Computed values

Crystal & Space group & System & Functional & Remark & Result \\
\hline
zinc-blende CdTe & F-43m & Sn on Cd's site & DD-RSH-CAM & - & distance from the Sn atom to its nearest neighbour, Te (charge +2) 2.78 Å; displacement of the Sn atom from the lattice site (charge +2) 0.01 Å; distance from the Sn atom to its nearest neighbour, Te (charge +1) 2.87 Å; displacement of the Sn atom from the lattice site (charge +1) 0.03 Å \\
2H-MoTe2 & No. 194 & tin replacing molybdenum & r2SCAN+rVV10 & this charge state isn't settled & distance from the Sn atom to its nearest neighbour, Te (charge +1) 2.86 Å; displacement of the Sn atom from the lattice site (charge +1) 0.08 Å; distance from the Sn atom to its nearest neighbour, Te (charge 0) 2.85 Å; displacement of the Sn atom from the lattice site (charge 0) 0.10 Å \\
rhombohedral Bi2Te3 & No. 166 & tin replacing tellurium, Wyckoff 6c, local environment 3 × Bi and 2 × Te, avg. neighbor distance 3.36 Å & hybrid DFT (HSE06) & - & distance from the Sn atom to its nearest neighbour, Te (charge +4) 2.84 Å; displacement of the Sn atom from the lattice site (charge +4) 1.92 Å; distance from the Sn atom to its nearest neighbour, Te (charge 0) 2.98 Å; displacement of the Sn atom from the lattice site (charge 0) 0.54 Å; distance from the Sn atom to its nearest neighbour, Bi (charge -1) 3.07 Å; displacement of the Sn atom from the lattice site (charge -1) 0.45 Å \\